Simulation summary

| Formula | System | Theory | Remark | Result |
|---|---|---|---|---|
| an O vacancy with added S near the interface of amorphous SiO2 on amorphous InGaZnO4 (model 2) | 0.4 Å into the amorphous SiO2 from interface 1 | HISS | one site in one model; a metastable level in HSE06; includes a wider rearrangement of the stack; the same calculation in HSE06 missed its lab check | trap energy E$_T$ − E$_V$ for the +3/+2 transition, with respect to the a-InGaZnO$_4$ valence band 1.70 eV; trap energy E$_T$ − E$_V$ for the +2/+1 transition, with respect to the a-InGaZnO$_4$ valence band 1.84 eV; trap energy E$_T$ − E$_V$ for the +1/0 transition, with respect to the a-InGaZnO$_4$ valence band 1.24 eV |
| an O vacancy with added Se near the interface of amorphous Al2O3 on amorphous InGaZnO4 | 0.6 Å into the amorphous Al2O3 from interface 1 | TASK | one site in one model; a metastable level in HSE06; the passivant doesn't stay bonded at the defect; includes a wider rearrangement of the stack; its depth differs with its charge; the same calculation in HSE06 missed its lab check | trap energy E$_T$ − E$_V$ for the +4/+3 transition, with respect to the a-InGaZnO$_4$ valence band 1.26 eV |